[PBE0-D3(BJ)//ωB97X-D3(BJ)] the gas-phase dissociative electron attachment e⁻ + HONO → NO⁻ + OH, parent molecule: nitrous acid (remark: not checked against measurements): Eth (thermochemical, 0 K) = 1.89 eV
[r²SCAN-D4//ωB97X-D3(BJ)] the gas-phase dissociative ionization e⁻ + SiH(OH)3 → Si(OH)3 + H⁺ + 2 e⁻ (remark: not checked against measurements): Eth (thermochemical, 0 K) = 17.49 eV
[B2GP-PLYP-D3(BJ)//ωB97X-D3(BJ)] gas-phase dissociative ionization e⁻ + Hf(NH2)(NMe2) → Hf(NH2) + NMe2⁺ + 2 e⁻ (remark: not checked against measurements; a ground state's spin is unsure; the ion is taken intact, though it has a lower isomer): Eth (thermochemical, 0 K) = 12.88 eV
[CCSD(T)//ωB97X-D3(BJ)] electron-induced breakup of a free Co(O)H2 molecule into structurally rearranged CoH2⁺, a neutral oxygen atom and 2 outgoing electrons (remark: not checked against measurements; some of this molecule's thresholds have a large triples correction; spin-contaminated; a species has a lower, rearranged form; the neutral has a lower form): Eth (thermochemical, 0 K) = 10.81 eV
[ωB97M-V//ωB97X-D3(BJ)] gas-phase dissociative ionization e⁻ + IrCp(NMe3) → IrCp⁺ + NMe3 + 2 e⁻ (remark: not checked against measurements): Eth (thermochemical, 0 K) = 8.18 eV
[PBE0-D3(BJ)//ωB97X-D3(BJ)] gas-phase ion-pair formation e⁻ + GeMe3(SMe) → GeMe2(SMe)⁺ + CH3⁻ + e⁻ (remark: not checked against measurements): Eth (thermochemical, 0 K) = 9.45 eV
[PBE0-D3(BJ)//ωB97X-D3(BJ)] Mo(CO)4 + Cl⁺ + 2e⁻ channel in the electron ionization of gas-phase MoCl(CO)4 (remark: not checked against measurements): Eth (thermochemical, 0 K) = 16.03 eV
[B2GP-PLYP-D3(BJ)//ωB97X-D3(BJ)] dipolar dissociation (DD) channel e⁻ + RhCl(OH) → [OH]⁻ + [RhCl]⁺ + e⁻ (gas phase) (remark: not checked against measurements): Eth (thermochemical, 0 K) = 10.25 eV
[r²SCAN-D4//ωB97X-D3(BJ)] electron-impact dissociative attachment of CH2CHO gas forming CHCHO and H⁻, parent molecule: vinoxy radical (remark: not checked against measurements; a species has a lower, rearranged form): Eth (thermochemical, 0 K) = 3.86 eV
[B2GP-PLYP-D3(BJ)//ωB97X-D3(BJ)] the gas-phase ion-pair formation e⁻ + SnF4(NHMe2) → SnF4⁻ + HNMe2⁺ + e⁻ (remark: not checked against measurements): Eth (thermochemical, 0 K) = 7.20 eV
[r²SCAN-D4//ωB97X-D3(BJ)] neutral loss of NH3 on electron ionization of gaseous InH(NH3) (products: InH⁺ + NH3 + 2 e⁻) (remark: not checked against measurements): Eth (thermochemical, 0 K) = 8.30 eV
[r²SCAN-D4//ωB97X-D3(BJ)] the gas-phase dissociative electron attachment e⁻ + MoOBr2 → MoOBr + Br⁻ (remark: not checked against measurements): Eth (thermochemical, 0 K) = 0.55 eV
[CCSD(T)//ωB97X-D3(BJ)] electron-impact cracking of RuO4 gas to RuO3⁺ + O + 2e⁻ (remark: not checked against measurements; some of this molecule's thresholds have a large triples correction; spin-contaminated): Eth (thermochemical, 0 K) = 14.85 eV
[PBE0-D3(BJ)//ωB97X-D3(BJ)] the gas-phase ion-pair formation e⁻ + IrOBr4 → IrOBr3⁺ + Br⁻ + e⁻ (remark: not checked against measurements): Eth (thermochemical, 0 K) = 7.15 eV
[r²SCAN-D4//ωB97X-D3(BJ)] electron-impact cracking of Si(O)HBr gas to SiHBr⁺ + O + 2e⁻ (remark: not checked against measurements): Eth (thermochemical, 0 K) = 14.93 eV
[PBE0-D3(BJ)//ωB97X-D3(BJ)] gas-phase dissociative electron attachment e⁻ + AlCl2(OSiMe3) → AlCl(OSiMe3)⁻ + Cl (remark: not checked against measurements): Eth (thermochemical, 0 K) = 2.96 eV
[B2GP-PLYP-D3(BJ)//ωB97X-D3(BJ)] gas-phase dissociative electron attachment e⁻ + AsH2(NEtMe) → AsH2 + NEtMe⁻ (remark: not checked against measurements): Eth (thermochemical, 0 K) = 1.67 eV
[ωB97M-V//ωB97X-D3(BJ)] neutral loss of AsH3 on electron ionization of gaseous MoCl5(AsH3) (products: MoCl5⁺ + AsH3 + 2 e⁻) (remark: not checked against measurements): Eth (thermochemical, 0 K) = 9.88 eV
[ωB97M-V//ωB97X-D3(BJ)] electron-impact dissociative attachment of AlH2(NCO) gas forming AlH(NCO) and H⁻ (remark: not checked against measurements): Eth (thermochemical, 0 K) = 2.89 eV
[PBE0-D3(BJ)//ωB97X-D3(BJ)] gas-phase dissociative ionization e⁻ + AlH2(iPr) → AlH(iPr) + H⁺ + 2 e⁻ (remark: not checked against measurements): Eth (thermochemical, 0 K) = 16.98 eV
[B2GP-PLYP-D3(BJ)//ωB97X-D3(BJ)] electron-impact dissociative attachment of WF4Cl gas forming WF4 and Cl⁻ (remark: not checked against measurements): Eth (thermochemical, 0 K) = -0.25 eV
[ωB97M-V//ωB97X-D3(BJ)] dissociative electron attachment to gas-phase SF2 yielding SF⁻ + F (remark: not checked against measurements): Eth (thermochemical, 0 K) = 1.65 eV
[r²SCAN-D4//ωB97X-D3(BJ)] reaction MgCl(OH)(g) + e⁻ → MgCl(g) + OH⁺(g) + 2e⁻ (remark: not checked against measurements): Eth (thermochemical, 0 K) = 17.44 eV
[ωB97M-V//ωB97X-D3(BJ)] dissociative electron attachment to gas-phase SiHClBr2 yielding SiHClBr⁻ + Br (remark: not checked against measurements): Eth (thermochemical, 0 K) = 1.37 eV